Calculated properties

Task: estimate the rev-vdW-DF2 result for the reaction Sc(acac)3* → Sc(acac)2* + acac* on Al/Sc-terminated Al3Sc(111) precovered with 6.9 H per nm² (2.03 nm² cell, acac: acetylacetonate) (remark: the search may have missed a lower arrangement of the layer; DFT didn't follow the whole path).
Answer: Sc-O distance in the transition state (breaking bond) 2.96 Å, magnitude of the transition state's imaginary frequency (rigid slab) 83 cm-1, net Bader charge on the adsorbate in the transition state -2.16 e and zero-point correction to the forward barrier -0.03 eV